Simulation summary

Crystal; Symmetry; Case; Theory; Remark; Result
gaseous SiH3N; -; -; ωB97M-V//ωB97X-D3(BJ); not checked against measurements; adiabatic ionization energy (the cation is rearranged) 6.96 eV
N2 on the Al/Co-terminated (110) surface of CoAl; -; -; r2SCAN+rVV10//rev-vdW-DF2; "the same calculation in rev-vdW-DF2 missed its lab check on binding energies; the slab's lower magnetic state isn't used"; "harmonic free energy of adsorption at 10 Pa (200 °C) 0.06 eV; harmonic free energy of adsorption at 10 Pa (300 °C) 0.29 eV; harmonic free energy of adsorption at 10 Pa (400 °C) 0.51 eV"
clean (0001)-oriented α-Al2O3 surface; -; "surface O atom (bonded to 5 Al; 2.1 Å below the adsorbate-free surface's top heavy atom; one of 3 alike) beside reacted GeCl4 (split into Cl3Ge (on Al and O) and Cl (on Al)), areal coverage of 0.73 per square nanometer"; r2SCAN+rVV10; other products may be lower; "shortest bond length O-Al 1.88 Å; longest bond length O-Al 2.24 Å"
NH3-promoted aqueous-phase hydrolysis of the Ta-O linkage in the TaO(OH)2-OTaO(OH)2 cluster representing Ta2O5; -; hydrolysis in 1 M etchant with 3 extra explicit solvent waters; ωB97M-V/SMD//B3LYP-D4; "this method missed its lab check; rough, as its top isn't a saddle; the metal has fewer neighbors than in many solids, so may react far more easily than its film; the metal may hold too few waters; ωB97M-V's barriers on metals are below measured ones; forms with a further bridge, which can be much lower, were left out"; "Gibbs energy barrier at 25 °C (largest rise from the reactants or any minimum reached first) 64.5 kJ/mol; log10 of the Eyring rate per bond in s⁻¹ (25 °C, 1 mol/L of etchant) 1.5"
EtSH adsorbed on bare monoclinic WO3(001); -; non-dissociative adsorption, θ = 0.92 nm⁻²; r2SCAN+rVV10; -; "net Bader charge on the adsorbate 0.16 e; vacuum level shift on adsorption -0.70 eV"
lanthanum rhodium silicide LaRhSi; P213, No. 198; crystal structure from r2SCAN; HSE; -; mean Fermi velocity 4.93 ×10⁵ m/s
the reaction H2* → 2 H* on Mo(110) precovered with 2.9 (CH3)3CN per nm²; -; 1.75 nm² cell; RPBE//rev-vdW-DF2; -; "reverse activation barrier from the separately adsorbed products 1.18 eV; energy of the transition state relative to the gas-phase reactant -0.02 eV"
breakup of surface-bound CH3CH2CH2 into an adsorbed CH3CH2CH fragment and one hydrogen adatom on the scandium/silicon-terminated (010) face of ScSi (c the shortest axis, b the longest); -; -; rev-vdW-DF2; the program warned about an electronic state; "C-H distance in the transition state (breaking bond) 1.85 Å; magnitude of the transition state's imaginary frequency (rigid slab) 884 cm-1; net Bader charge on the adsorbate in the transition state -1.21 e; zero-point correction to the forward barrier -0.23 eV"